DFT results

P2S (space group P21/m, No. 11) by HSE06+D3(BJ) => calculated smallest valence-to-conduction band gap at the same k-point 1.056 eV
SnPb3STeSe2 (space group Pmm2, No. 25) by r2SCAN => longest Se bond length in the first coordination shell 3.334 Å
GeSiO4 (space group Cmmm, No. 65), applied [001]–[100] shear of +4.5% by PBEsol0 => calculated smallest valence-to-conduction band gap at the same k-point 5.933 eV
CaScSb (space group I4/mmm) by PBEsol => density of states within about 0.2 eV of the Fermi energy 1.193 states/eV per atom, GH 30.23 GPa, E_VRH 76.10 GPa, elastic constant C11 87.25 GPa, elastic constant C12 31.47 GPa, elastic constant C13 33.39 GPa
Mn5Ga (space group Cmmm) by MACE-MPA-0 (machine-learned potential) (remark: doubtful: it relaxed to a cell whose proportions differ from the given one's by over 8%) => E_form -0.07 eV per atom
ZrNbGaC (space group P63mc, No. 186) by LDA => E_form -0.74 eV per atom
In6P4SbAs (space group Cm) by rVV10 (remark: doubtful: it includes the strain energy of another functional's geometry) => ΔH_mix relative to In3P2As (Cm) and In3P2Sb (Cm) 2.315 meV per atom
NaZnP (space group P63/mmc) by QSGW => calculated smallest valence-to-conduction band gap at the same k-point 2.513 eV
MgTiO3 (space group Cmc21, No. 36) by LDA => calculated smallest valence-to-conduction band gap at the same k-point 2.446 eV [experiment: MgTiO3 (geikielite, R-3): band gap 3.7 eV]
Sc3In2AlN6 (space group P2/m, No. 10) by LDA (remark: doubtful) => average electron effective mass 0.27 mₑ
BaSrCa2P2O (space group I4mm), +1% uniaxial strain along [001], other dimensions held by HISS => lowest optical phonon frequency at Γ (imaginary shown as negative) 83.88 cm-1
MgCuZn2 (space group I4/mmm, No. 139) by PBEsol => elastic constant C13 79.64 GPa, elastic constant C33 93.52 GPa, elastic constant C44 49.69 GPa, directionally averaged bare plasma frequency 7.585 eV, in-plane Drude plasma frequency 8.065 eV, intraband plasma frequency ωp (E ∥ c) 6.519 eV